Simulation summary

Task: estimate the HSE06 result for Sn substituting for Ga near the a-HfO₂/a-InGa₃Zn₂O₈ interface (at a depth of 0.4 Å in amorphous InGa₃Zn₂O₈ from interface 2, 4-fold coordinated by O) (remark: one site in one model; one charge is only metastable; the glass itself may hold the carrier; not converged with the cell's size; this method missed its lab check).
Answer: Fermi level above the amorphous InGa₃Zn₂O₈ VBM at which charge states +1 and -1 have equal formation energy 3.14 eV, trap level (+1/-1) below EC of a-InGa₃Zn₂O₈ -0.28 eV, Fermi level above the amorphous HfO₂ VBM at which charge states +1 and -1 have equal formation energy 3.06 eV, trap level (+1/-1) below EC of a-HfO₂ 2.49 eV, Fermi level above the amorphous InGa₃Zn₂O₈ VBM at which charge states 0 and -1 have equal formation energy 2.90 eV and trap level (0/-1) below EC of a-InGa₃Zn₂O₈ -0.04 eV

Task: estimate the r2SCAN result for Zn on Al's site near the interface of amorphous Al2O3 on amorphous InGa3Zn2O8 (5.2 Å into the amorphous Al2O3 from interface 1, at a site bonded to 6 O) (remark: one site in one model; the glass itself may hold the carrier; the same calculation in HSE06 missed its lab check).
Answer: Fermi level above the amorphous InGa₃Zn₂O₈ VBM at which charge states 0 and -1 have equal formation energy 0.79 eV